Calculated properties

crystal & symmetry & case & theory & remark & result & measured \\
\hline
cesium lutetium telluride (CsLuTe$_{2}$) & P6$_{3}$/mmc & Y substituting for Lu, substitution level 1/8 & HSE06 hybrid DFT & - & calculated width of the largest electronic gap close to E$_{F}$ 2.050 eV; calculated energy gap between occupied and unoccupied states 2.050 eV & - \\
Mg$_{2}$CaAsSb & P3m1 & neutral antisite Ca on the Mg sublattice (4-fold site), periodic cell with 45 atoms & DFT-LDA & - & calculated width of the largest electronic gap close to E$_{F}$ 0.943 eV; calculated energy gap between occupied and unoccupied states 0.943 eV & - \\
Pt$_{2}$SnS$_{2}$Se$_{4}$ & P3m1 & - & HSE12 & - & calculated width of the largest electronic gap close to E$_{F}$ 0.395 eV; calculated energy gap between occupied and unoccupied states 0.395 eV & - \\
Pb3Hf2SnO9 & P3m1 & - & DD-r2SCANH & - & calculated width of the largest electronic gap close to E$_{F}$ 4.761 eV; calculated energy gap between occupied and unoccupied states 4.761 eV & - \\
RbP$_{2}$H$_{3}$O$_{6}$ & P-1 & - & PBEsol+D3(BJ) & - & calculated width of the largest electronic gap close to E$_{F}$ 5.734 eV; calculated energy gap between occupied and unoccupied states 5.734 eV & - \\
sodium magnesium bismuth oxide (Na$_{3}$Mg$_{2}$BiO$_{6}$) & C2/m & - & MS-PBEl & - & calculated width of the largest electronic gap close to E$_{F}$ 2.876 eV; calculated energy gap between occupied and unoccupied states 2.478 eV & - \\
AlGa$_{3}$SiO$_{8}$ & Cm & Cl substituting for O (site 2 of 8), substitution level 1/16 & r2SCAN+D3(BJ) & - & calculated width of the largest electronic gap close to E$_{F}$ 3.320 eV; calculated energy gap between occupied and unoccupied states 0.000 eV & - \\
PbMgSSe & P2/m & neutral antisite Mg on the Pb sublattice (next to 2 S and 4 Se), periodic cell with 32 atoms & r2SCAN meta-GGA & - & calculated width of the largest electronic gap close to E$_{F}$ 1.367 eV; calculated energy gap between occupied and unoccupied states 1.367 eV & - \\
MgCO$_{3}$ (magnesium carbonate) & P321 & neutral Mg vacancy (site 1 of 2), periodic cell with 45 atoms & DFT (PBEsol) & - & calculated width of the largest electronic gap close to E$_{F}$ 4.803 eV; calculated energy gap between occupied and unoccupied states 0.000 eV & - \\
beta-CaB$_{2}$H$_{8}$ & P4$_{2}$/m & neutral Ca vacancy, periodic cell with 44 atoms & HSE06 hybrid DFT & - & calculated width of the largest electronic gap close to E$_{F}$ 3.301 eV; calculated energy gap between occupied and unoccupied states 1.844 eV; net spin magnetisation per cell 2 μB; max. atomic spin moment m$_{s}$ 0.192 μB & - \\
RbGaCr2O8 & C2/m & Nb substituting for Cr, 1 in 6 & DSH & doubtful & calculated width of the largest electronic gap close to E$_{F}$ 4.795 eV & - \\
cadmium mercury zinc sulfide (CdHg$_{3}$Zn$_{2}$S$_{6}$) & P3m1 & neutral S vacancy (site 1 of 6), periodic cell with 36 atoms & HSE06 hybrid DFT & - & calculated width of the largest electronic gap close to E$_{F}$ 1.430 eV; calculated energy gap between occupied and unoccupied states 1.430 eV & - \\
WCl3Br & C2/m & Te substituting for Br, 1 in 6 & HSE06+D3(BJ) & - & calculated width of the largest electronic gap close to E$_{F}$ 0.891 eV; calculated energy gap between occupied and unoccupied states 0.891 eV; max. atomic spin moment m$_{s}$ 0.658 μB & - \\
gold cobalt oxide (AuCoO$_{2}$) & P6$_{3}$/mmc & - & mTASK & - & calculated width of the largest electronic gap close to E$_{F}$ 0.663 eV; calculated energy gap between occupied and unoccupied states 0.663 eV & - \\
calcium vanadium oxide (CaV$_{2}$O$_{5}$) & P2$_{1}$/m & Co substituting for Ca, substitution level 1/4 & DFT (PBEsol) & doubtful: it relaxed to a cell whose proportions differ from the given one's by over 8% & calculated width of the largest electronic gap close to E$_{F}$ 0.319 eV; calculated energy gap between occupied and unoccupied states 0.000 eV & - \\
cubic barium disilicide & - & Zr substituting for Ba, substitution level 1/8 & CAM-B3LYP & doubtful & calculated width of the largest electronic gap close to E$_{F}$ 2.611 eV; calculated energy gap between occupied and unoccupied states 2.611 eV & undoped BaSi2 (Pnma): band gap = 1.3 eV \\
GaB$_{4}$P$_{5}$ & Imm2 & Ge substituting for B (site 1 of 2), substitution level 1/12 & r2SCAN+rVV10 & - & calculated width of the largest electronic gap close to E$_{F}$ 0.401 eV; calculated energy gap between occupied and unoccupied states 0.000 eV & - \\
indium gallium aluminum phosphide (In$_{3}$Ga$_{3}$Al$_{2}$P$_{8}$) & P222 & - & DFT (PBEsol) & - & calculated width of the largest electronic gap close to E$_{F}$ 1.277 eV; calculated energy gap between occupied and unoccupied states 1.277 eV & - \\
scheelite-type zirconium germanate & - & Fe substituting for Ge, substitution level 1/8 & rev-vdW-DF2 & doubtful & calculated width of the largest electronic gap close to E$_{F}$ 1.043 eV & - \\
Lu2ZnO4 & C2/m & - & HSE12 & - & calculated width of the largest electronic gap close to E$_{F}$ 4.923 eV; calculated energy gap between occupied and unoccupied states 4.923 eV & - \\
barium strontium oxide (BaSr$_{4}$O$_{5}$) & C2/m & Se substituting for O (next to 2 Ba and 4 Sr), 10% Se substitution & DD-RSH-CAM & - & calculated width of the largest electronic gap close to E$_{F}$ 5.305 eV; calculated energy gap between occupied and unoccupied states 5.305 eV & - \\
Sn$_{3}$ZrS$_{4}$Se$_{4}$ & C2/m & - & HSEsol & - & calculated width of the largest electronic gap close to E$_{F}$ 0.723 eV; calculated energy gap between occupied and unoccupied states 0.723 eV & - \\
Y3MnAlS7 & P63 & - & HISS & not the ground state & calculated width of the largest electronic gap close to E$_{F}$ 3.283 eV; calculated energy gap between occupied and unoccupied states 3.283 eV; max. atomic spin moment m$_{s}$ 4.514 μB & - \\
MgLi$_{2}$GeS$_{4}$ & I-4 & - & HSE06 hybrid DFT & - & calculated width of the largest electronic gap close to E$_{F}$ 4.089 eV; calculated energy gap between occupied and unoccupied states 4.089 eV & - \\